{"compound": "VHf2SeS5", "space_group": "Cm", "system": "at 2 GPa", "method": "LDA", "N(E) within ~0.2 eV of E_F [states/eV per atom]": 0.487, "spin polarization P close to the Fermi level [%]": 91.97, "maximum spin magnetic moment on a single atom [μ_B]": 0.967}
{"compound": "CH5NSe2", "space_group": "Pc", "system": "at 4 GPa", "method": "r2SCAN+D3(BJ)", "volume per atom [Å³ per atom]": 12}
{"compound": "Au2Ag6Bi", "space_group": "Immm", "method": "WC", "remark": "doubtful", "N(E) within ~0.2 eV of E_F [states/eV per atom]": 0.264}
{"compound": "orthorhombic MgSn2Bi2", "space_group": "Cmc2_1, no. 36", "method": "PET-MAD-S 1.6 (machine-learned potential)", "remark": "doubtful", "arithmetic mean of the Voigt and Reuss shear moduli [GPa]": 18.30, "E_VRH [GPa]": 48.28, "ν_VRH": 0.319, "longitudinal wave velocity of the polycrystalline aggregate [km s⁻¹]": 2.957, "v_t (polycrystal) [km s⁻¹]": 1.524, "θ_D from elastic constants [K]": 166.0}
{"compound": "hexagonal Hf2InN", "space_group": "P6_3/mmc, no. 194", "method": "PBEsol", "ΔH_f [eV/atom]": -1.2}
{"compound": "trigonal CoPt2In3", "space_group": "P-3m1, no. 164", "method": "PET-OMat-S (machine-learned potential)", "lowest Γ-point phonon frequency excluding acoustic modes (imaginary reported as negative) [1/cm]": 42.06}
{"compound": "tetragonal HfZrCo2Ni2Zn2", "space_group": "P-4m2, no. 115", "method": "HISS", "calculated band gap E_g [eV]": 0.0}
{"compound": "tetragonal Zr4NbGa3", "space_group": "I4/mmm, no. 139", "method": "MS1", "remark": "doubtful: it includes the strain energy of another functional's geometry", "ΔH_f [eV/atom]": -0.5}
{"compound": "tetragonal TaNbZn6", "space_group": "P4/mmm, no. 123", "method": "SevenNet-l3i5 (machine-learned potential)", "ΔH_f [eV/atom]": -0.1}
{"compound": "monoclinic Na2AlNiO4", "space_group": "P2/m, no. 10", "method": "r²SCAN", "remark": "not the ground state", "⟨d⟩ from the Ni site to its 6 NNs [angstrom]": 1.980}
{"compound": "tetragonal CSe2 (carbon diselenide)", "space_group": "P4_2/mnm, no. 136", "system": "at 0.5 GPa", "method": "r2SCAN+D3(BJ)", "remark": "doubtful", "average electron effective mass [m0]": 0.89}
{"compound": "MnGe2SSe2", "space_group": "Imm2", "method": "r²SCAN", "net spin moment [Bohr magnetons per atom]": 0.8}
{"compound": "trigonal Hf3SSe2Te3", "space_group": "P3m1, no. 156", "system": "-1.6% biaxial strain in the (0001) plane", "method": "r2SCAN+rVV10", "cell parameter a [angstrom]": 3.769, "cell length c [angstrom]": 19.59, "crystal density [g/cm³]": 7.634, "average nearest-neighbour interatomic distance [angstrom]": 2.723, "d_min(Hf–first shell) [angstrom]": 2.532, "largest Hf–ligand distance in the first coordination shell [angstrom]": 2.850}
{"compound": "Mg2Cu2Ga3", "space_group": "C2/m", "method": "r²SCAN", "crystal density [g/cm³]": 5.693, "average nearest-neighbour interatomic distance [angstrom]": 2.510, "cell parameter a [angstrom]": 9.440, "b-axis lattice constant [angstrom]": 4.031, "cell length c [angstrom]": 6.566, "conventional unit cell angle β [deg]": 116.0}
{"compound": "monoclinic NbMoCr3C2", "space_group": "Cm, no. 8", "system": "+2% uniaxial strain along [001]", "method": "MGGAC", "remark": "doubtful: the average over energy may be far from the value at the Fermi level itself, and can even change the other way", "N(E) within ~0.2 eV of E_F [states/eV per atom]": 0.608}
{"compound": "cubic KHgBr3", "space_group": "Pm-3m, no. 221", "method": "optB88-vdW", "ΔH_f [eV/atom]": -1.3, "experiment": "KHgBr3 (phase not stated): formation enthalpy -550.2 kJ/mol"}